formula & symmetry & case & theory & remark & work function [eV] \\
\hline
orthorhombic SrFe2NAs & Cmcm & (100) surface, t_film = 5.8 Å & HSE12s & doubtful: this k-mesh is coarse for a metal & 3.31 \\
monoclinic Pd8InAl2 & C2/m & (100) surface, t_film = 12.9 Å & r²SCAN & - & 4.44 \\
hexagonal MoNiCu & P-6m2 & (11-20) surface, t_film = 10.2 Å & r²SCAN & - & 4.93 \\
rhombohedral Mg2LaAu4Zn & R-3m & (11-20) surface, t_film = 9.0 Å & r²SCAN & - & 3.79 \\
orthorhombic RuCo4Ni & Amm2 & (010) surface, t_film = 3.8 Å & GGA-PBEsol & - & 4.58 \\
RbCo3O6 & - & (010)-oriented film, ≈13-Å-thick layer, indices in the ordered crystal's lattice basis & r²SCAN & - & 5.60 \\
PtAg2 & P-3m1 & (10-11) surface, 4.6 Å film & r²SCAN+SOC & - & 4.84 \\
tetragonal HfNb2CN2 & I4mm & (110) surface, t_film = 8.9 Å & r²SCAN+SOC & - & 2.91 \\